{"formula": "cubic Tl3TaS4", "sg": "I-43m", "case": "Hg_Tl center, on 1 of 12 sublattice sites", "xc": "SCAN+rVV10", "remark": "doubtful: it includes the strain energy of another functional's geometry", "ΔE_sub [eV]": 1.64}
{"formula": "fluorite-type NiSi2", "case": "Mo_Ni center, on 1 of 16 sublattice sites", "xc": "PBEsol", "ΔE_sub [eV]": 1.33}
{"formula": "hexagonal BaPt2In", "sg": "P6_3/mmc", "case": "Sr_Ba center, on 1 of 8 sublattice sites", "xc": "optPBE-vdW", "remark": "doubtful: it includes the strain energy of another functional's geometry", "ΔE_sub [eV]": 0.08}
{"formula": "tetragonal MgMn5O8", "sg": "I-4m2", "case": "Mo_Mn center (site 1 of 2), on 1 of 10 sublattice sites", "xc": "LDA", "remark": "not the ground state; doubtful: it includes the strain energy of another functional's geometry", "ΔE_sub [eV]": 1.37}
{"formula": "PdNiGe", "sg": "P31m", "case": "Ga substituting for Ge (next to 6 Ni and 3 Pd), 1 in 9", "xc": "HSE06", "ΔE_sub [eV]": 0.25}
{"formula": "Ti4VN4", "sg": "I4/m", "case": "Nb substituting for V, 1 in 4", "xc": "PBEsol", "ΔE_sub [eV]": 0.14}
{"formula": "trigonal HfZrCS", "sg": "P-3m1", "case": "Br_S center, on 1 of 8 sublattice sites", "xc": "PBEsol", "ΔE_sub [eV]": 2.16}
{"formula": "RhCo8S8", "sg": "I4/mmm", "case": "Fe substituting for Co, 1 in 16", "xc": "PBEsol", "ΔE_sub [eV]": 0.10}
{"formula": "monoclinic MgHg6Te7", "sg": "Cm", "case": "Se_Te center (site 7 of 7), on 1 of 21 sublattice sites", "xc": "PBEsol", "ΔE_sub [eV]": -0.06}
{"formula": "Ta3Mo2", "sg": "R-3m", "case": "Zr substituting for Ta (next to 7 Mo and 7 Ta), 1 in 21", "xc": "r2SCAN+D3(BJ)-ATM", "ΔE_sub [eV]": 0.64}
{"formula": "MgHg3S4", "sg": "P-43m", "case": "In substituting for Mg, 1 in 4", "xc": "HSE06", "remark": "doubtful: it includes the strain energy of another functional's geometry", "ΔE_sub [eV]": 2.21}
{"formula": "LaAuS2", "sg": "Pc", "case": "Te substituting for S (next to 2 Au), 1 in 16", "xc": "PBEsol", "ΔE_sub [eV]": 0.87}